| formula | case | method | remark | result |
|---|---|---|---|---|
| SiBr₄ + Si₂H₆ → SiHBr₃ + SiH₃SiH₂Br (gas-phase ligand exchange) | - | PBE0-D3(BJ)//ωB97X-D3(BJ) | not checked against measurements | enthalpy barrier at 298 K with respect to the free reactants on the singlet potential energy surface 153.1 kJ mol⁻¹ |
| gaseous MnBr(CO)4 | name: bromotetracarbonylmanganese | ωB97X-D3(BJ) | - | ∠(C–Mn–C)_max 173 deg |